{"compound": "In-Ga-Zn oxide (amorphous, 1:3:6 metal atomic ratio)", "system": "O atom (bonded to 2 Ga and 2 Zn; 3.23 Å from the defect) at an O vacancy holding one H (charge +1; as H on metal; the missing O was bonded to 4 Zn; nearest metals Zn at 1.8 Å, Zn at 2.1 Å, Zn at 2.7 Å, Zn at 2.8 Å and Ga at 3.5 Å)", "method": "r2SCAN meta-GGA", "remark": "not checked against measurements; a learned potential made the glass; without the cell's charged background, about 0.2 eV higher per unit of positive charge; with the core hole its sign may differ", "initial-state O 1s binding-energy shift (relative to its element's mean in the defect-free film) [eV]": 0.62, "initial-state O 1s binding-energy shift (relative to the same atom without the defect) [eV]": 0.27}
{"compound": "In-Ga-Zn oxide (amorphous, 5:1:3 metal atomic ratio)", "system": "O atom (bonded to 2 In, 1 Ga and 1 Zn; to 1 In, 1 Ga and 1 Zn without the defect; 3.60 Å from the defect) at an O vacancy holding one H (charge -1; as H on metal; the missing O was bonded to 2 In and 2 Zn; nearest metals Zn at 1.7 Å, Zn at 2.0 Å, In at 2.3 Å, In at 2.4 Å and Ga at 3.5 Å)", "method": "r2SCAN meta-GGA", "remark": "not checked against measurements; a learned potential made the glass; it may ionize in a larger cell; metals trap two of the electrons, and in HSE06 such forms are almost never as stable as charge +1; without the cell's charged background, about 0.2 eV higher per unit of positive charge; with the core hole its sign may differ", "initial-state O 1s binding-energy shift (relative to its element's mean in the defect-free film) [eV]": 0.32, "initial-state O 1s binding-energy shift (relative to the same atom without the defect) [eV]": -0.16}
{"compound": "amorphous oxide of Ga and Zn in the atomic ratio 5:1", "system": "O atom (bonded to 3 Ga; 3.73 Å from the defect) at interstitial H (charge +1; as a hydroxyl; nearest metals Ga at 2.4 Å, Ga at 2.5 Å, Ga at 2.7 Å, Ga at 3.1 Å and Ga at 3.4 Å)", "method": "r2SCAN meta-GGA", "remark": "not checked against measurements; a learned potential made the glass; includes a lasting rearrangement of the glass; without the cell's charged background, about 0.2 eV higher per unit of positive charge; with the core hole its sign may differ", "initial-state O 1s binding-energy shift (relative to its element's mean in the defect-free film) [eV]": 0.46, "initial-state O 1s binding-energy shift (relative to the same atom without the defect) [eV]": 0.81}
{"compound": "In-Ga-Zn oxide (amorphous, 2:1:3 metal atomic ratio)", "system": "O atom (bonded to 1 Ga and 3 Zn; 2.88 Å from the defect) at an O vacancy holding two H (charge +2; as one H on metal and a hydroxyl; the missing O was bonded to 3 In and 1 Zn; nearest metals In at 2.0 Å, Zn at 2.3 Å, In at 2.4 Å, In at 2.8 Å and Zn at 2.8 Å)", "method": "r2SCAN meta-GGA", "remark": "not checked against measurements; a learned potential made the glass; without the cell's charged background, about 0.2 eV higher per unit of positive charge; with the core hole its sign may differ", "initial-state O 1s binding-energy shift (relative to its element's mean in the defect-free film) [eV]": 0.32, "initial-state O 1s binding-energy shift (relative to the same atom without the defect) [eV]": 0.04}
{"compound": "amorphous oxide of Ga and Zn in the atomic ratio 1:1", "system": "O atom (bonded to 1 Ga and 3 Zn; 3.63 Å from the defect) at interstitial H (charge -1; as H on metal; nearest metals Zn at 1.7 Å, Ga at 1.8 Å, Zn at 2.6 Å, Ga at 2.7 Å and Zn at 2.7 Å)", "method": "r2SCAN meta-GGA", "remark": "not checked against measurements; a learned potential made the glass; usually not the lowest form at this charge; without the cell's charged background, about 0.2 eV higher per unit of positive charge; with the core hole its sign may differ", "initial-state O 1s binding-energy shift (relative to its element's mean in the defect-free film) [eV]": 0.23, "initial-state O 1s binding-energy shift (relative to the same atom without the defect) [eV]": 0.02}
{"compound": "In-Ga-Zn oxide (amorphous, 2:3:1 metal atomic ratio)", "system": "O atom (bonded to 3 Ga; 2.81 Å from the defect) at an O vacancy holding one H (charge +1; as H on metal; the missing O was bonded to 2 In and 2 Ga; nearest metals Ga at 1.9 Å, Ga at 2.2 Å, In at 2.4 Å, In at 2.4 Å and Zn at 3.5 Å)", "method": "r2SCAN meta-GGA", "remark": "not checked against measurements; a learned potential made the glass; without the cell's charged background, about 0.2 eV higher per unit of positive charge; with the core hole its sign may differ", "initial-state O 1s binding-energy shift (relative to its element's mean in the defect-free film) [eV]": -0.83, "initial-state O 1s binding-energy shift (relative to the same atom without the defect) [eV]": 0.08}
{"compound": "amorphous oxide of In and Zn in the atomic ratio 2:1", "system": "O atom (bonded to 1 In and 2 Zn; to 2 In and 2 Zn without the defect; 3.22 Å from the defect) at interstitial H (charge -1; as a hydroxyl; nearest metals Zn at 2.4 Å, Zn at 2.5 Å, In at 2.7 Å, In at 2.8 Å and In at 3.0 Å)", "method": "r2SCAN meta-GGA", "remark": "not checked against measurements; a learned potential made the glass; metals trap two of the electrons, and in HSE06 such forms are almost never as stable as charge +1; includes a lasting rearrangement of the glass; without the cell's charged background, about 0.2 eV higher per unit of positive charge; with the core hole its sign may differ", "initial-state O 1s binding-energy shift (relative to its element's mean in the defect-free film) [eV]": -0.31, "initial-state O 1s binding-energy shift (relative to the same atom without the defect) [eV]": -0.07}
{"compound": "amorphous In-Ga-Zn oxide (In:Ga:Zn = 1:2:1)", "system": "O atom (of a hydroxyl; neighbours Ga at 2.09 Å (which has 5 O), In at 2.13 Å (6 O), In at 2.48 Å (5 O); H at 0.964 Å; 0.96 Å from the defect) at interstitial H (charge -1; as a hydroxyl; nearest metals Ga at 2.3 Å, Ga at 2.4 Å, In at 2.5 Å, Ga at 2.6 Å and In at 2.9 Å)", "method": "r2SCAN meta-GGA", "remark": "not checked against measurements; a learned potential made the glass; metals trap two of the electrons, and in HSE06 such forms are almost never as stable as charge +1; includes a lasting rearrangement of the glass; without the cell's charged background, about 0.2 eV higher per unit of positive charge; with the core hole its sign may differ", "initial-state O 1s binding-energy shift (relative to its element's mean in the defect-free film) [eV]": 0.37, "initial-state O 1s binding-energy shift (relative to the same atom without the defect) [eV]": 0.91}
{"compound": "In-Ga-Zn oxide (amorphous, 3:2:1 metal atomic ratio)", "system": "O atom (bonded to 3 In and 1 Ga; 2.78 Å from the defect) at an O vacancy holding two H (charge +2; as one H on metal and a hydroxyl; the missing O was bonded to 2 In and 2 Ga; nearest metals Ga at 1.7 Å, In at 2.3 Å, In at 2.4 Å, Ga at 2.6 Å and In at 3.5 Å)", "method": "r2SCAN meta-GGA", "remark": "not checked against measurements; a learned potential made the glass; without the cell's charged background, about 0.2 eV higher per unit of positive charge; with the core hole its sign may differ", "initial-state O 1s binding-energy shift (relative to its element's mean in the defect-free film) [eV]": 0.23, "initial-state O 1s binding-energy shift (relative to the same atom without the defect) [eV]": 0.43}
{"compound": "amorphous oxide of Ga and Zn in the atomic ratio 2:1", "system": "O atom (bonded to 2 Ga and 1 Zn; 2.79 Å from the defect) at interstitial H (charge -1; as H on metal; nearest metals Ga at 1.7 Å, Ga at 1.8 Å, Zn at 2.7 Å, Zn at 3.0 Å and Ga at 3.1 Å)", "method": "r2SCAN meta-GGA", "remark": "not checked against measurements; a learned potential made the glass; usually not the lowest form at this charge; without the cell's charged background, about 0.2 eV higher per unit of positive charge; with the core hole its sign may differ", "initial-state O 1s binding-energy shift (relative to its element's mean in the defect-free film) [eV]": 0.16, "initial-state O 1s binding-energy shift (relative to the same atom without the defect) [eV]": -0.18}
{"compound": "amorphous Ga₂O₃ (a-Ga₂O₃)", "system": "O atom (bonded to 3 Ga; 3.24 Å from the defect) at an O vacancy holding two H (charge +2; as one H on metal and a hydroxyl; the missing O was bonded to 3 Ga; nearest metals Ga at 1.7 Å, Ga at 2.1 Å, Ga at 2.9 Å, Ga at 3.3 Å and Ga at 3.4 Å)", "method": "r2SCAN meta-GGA", "remark": "not checked against measurements; a learned potential made the glass; without the cell's charged background, about 0.2 eV higher per unit of positive charge; with the core hole its sign may differ", "initial-state O 1s binding-energy shift (relative to its element's mean in the defect-free film) [eV]": 0.33, "initial-state O 1s binding-energy shift (relative to the same atom without the defect) [eV]": 0.07}
{"compound": "amorphous oxide of In and Zn in the atomic ratio 1:1", "system": "O atom (bonded to 1 In and 3 Zn; 3.32 Å from the defect) at an O vacancy (charge +2; the missing O was bonded to 2 In and 2 Zn; nearest metals In at 2.1 Å, In at 2.2 Å, Zn at 2.4 Å, Zn at 2.7 Å and Zn at 3.3 Å)", "method": "r2SCAN meta-GGA", "remark": "not checked against measurements; a learned potential made the glass; without the cell's charged background, about 0.2 eV higher per unit of positive charge; with the core hole its sign may differ", "initial-state O 1s binding-energy shift (relative to its element's mean in the defect-free film) [eV]": 0.15, "initial-state O 1s binding-energy shift (relative to the same atom without the defect) [eV]": -0.18}
{"compound": "amorphous oxide of In and Ga in the atomic ratio 1:5", "system": "O atom (bonded to 1 In and 2 Ga; 3.98 Å from the defect) at interstitial H (charge -1; as a hydroxyl; nearest metals Ga at 2.4 Å, In at 2.6 Å, Ga at 2.7 Å, Ga at 2.9 Å and Ga at 2.9 Å)", "method": "r2SCAN meta-GGA", "remark": "not checked against measurements; a learned potential made the glass; metals trap two of the electrons, and in HSE06 such forms are almost never as stable as charge +1; without the cell's charged background, about 0.2 eV higher per unit of positive charge; with the core hole its sign may differ", "initial-state O 1s binding-energy shift (relative to its element's mean in the defect-free film) [eV]": 0.26, "initial-state O 1s binding-energy shift (relative to the same atom without the defect) [eV]": -0.19}
{"compound": "amorphous InGaZnO₄ (a-InGaZnO₄)", "system": "O atom (bonded to 1 In, 1 Ga and 1 Zn; 3.39 Å from the defect) at an O vacancy with one H 3.4 Å away (charge -1; as H on metal; the missing O was bonded to 3 In and 1 Ga; the metals nearest to the vacant site are Ga at 1.5 Å, Zn at 1.9 Å, Ga at 2.2 Å, Zn at 3.2 Å and Ga at 3.3 Å)", "method": "r2SCAN meta-GGA", "remark": "not checked against measurements; a learned potential made the glass; metals trap two of the electrons, and in HSE06 such forms are almost never as stable as charge +1; without the cell's charged background, about 0.2 eV higher per unit of positive charge; with the core hole its sign may differ", "initial-state O 1s binding-energy shift (relative to its element's mean in the defect-free film) [eV]": -0.23, "initial-state O 1s binding-energy shift (relative to the same atom without the defect) [eV]": -0.09}
{"compound": "amorphous oxide of In and Zn in the atomic ratio 1:2", "system": "O atom (bonded to 2 In and 2 Zn; 2.63 Å from the defect) at an O vacancy (charge +2; the missing O was bonded to 4 Zn; nearest metals Zn at 2.0 Å, Zn at 2.1 Å, Zn at 2.3 Å, Zn at 2.5 Å and Zn at 3.5 Å)", "method": "r2SCAN meta-GGA", "remark": "not checked against measurements; a learned potential made the glass; includes a lasting rearrangement of the glass; without the cell's charged background, about 0.2 eV higher per unit of positive charge; with the core hole its sign may differ", "initial-state O 1s binding-energy shift (relative to its element's mean in the defect-free film) [eV]": 0.15, "initial-state O 1s binding-energy shift (relative to the same atom without the defect) [eV]": 0.11}
{"compound": "amorphous oxide of In and Ga in the atomic ratio 2:1", "system": "O atom (bonded to 2 In and 2 Ga; 3.51 Å from the defect) at an O vacancy holding two H (charge +2; as one H on metal and a hydroxyl; the missing O was bonded to 1 In and 2 Ga; nearest metals Ga at 1.8 Å, Ga at 2.0 Å, In at 2.6 Å, In at 3.3 Å and In at 3.3 Å)", "method": "r2SCAN meta-GGA", "remark": "not checked against measurements; a learned potential made the glass; includes a lasting rearrangement of the glass; without the cell's charged background, about 0.2 eV higher per unit of positive charge; with the core hole its sign may differ", "initial-state O 1s binding-energy shift (relative to its element's mean in the defect-free film) [eV]": 0.34, "initial-state O 1s binding-energy shift (relative to the same atom without the defect) [eV]": 0.21}
{"compound": "amorphous oxide of In and Ga in the atomic ratio 1:2", "system": "O atom (bonded to 3 Ga; 2.87 Å from the defect) at an O vacancy holding one H (charge -1; as H on metal; the missing O was bonded to 3 Ga; nearest metals Ga at 2.0 Å, Ga at 2.0 Å, Ga at 2.6 Å, In at 3.2 Å and Ga at 3.3 Å)", "method": "r2SCAN meta-GGA", "remark": "not checked against measurements; a learned potential made the glass; metals trap two of the electrons, and in HSE06 such forms are almost never as stable as charge +1; without the cell's charged background, about 0.2 eV higher per unit of positive charge; with the core hole its sign may differ", "initial-state O 1s binding-energy shift (relative to its element's mean in the defect-free film) [eV]": 0.18, "initial-state O 1s binding-energy shift (relative to the same atom without the defect) [eV]": -0.08}
{"compound": "amorphous oxide of In and Ga in the atomic ratio 1:1", "system": "O atom (neighbours Ga at 1.91 Å (which has 4 O), Ga at 1.97 Å (5 O), In at 2.11 Å (5 O)), sample 7, generated by quenching, no defect introduced", "method": "r2SCAN meta-GGA", "remark": "not checked against measurements; a learned potential made the glass", "initial-state O 1s binding-energy shift (relative to its element's mean in the defect-free film) [eV]": -0.33}
{"compound": "amorphous oxide of In and Ga in the atomic ratio 3:1", "system": "O atom (bonded to 2 In and 1 Ga; 3.47 Å from the defect) at an O vacancy holding one H (charge -1; as H on metal; the missing O was bonded to 4 In; nearest metals In at 1.7 Å, In at 2.3 Å, In at 2.4 Å, In at 2.7 Å and In at 3.2 Å)", "method": "r2SCAN meta-GGA", "remark": "not checked against measurements; a learned potential made the glass; it may ionize in a larger cell; metals trap two of the electrons, and in HSE06 such forms are almost never as stable as charge +1; without the cell's charged background, about 0.2 eV higher per unit of positive charge; with the core hole its sign may differ", "initial-state O 1s binding-energy shift (relative to its element's mean in the defect-free film) [eV]": -0.30, "initial-state O 1s binding-energy shift (relative to the same atom without the defect) [eV]": 0.01}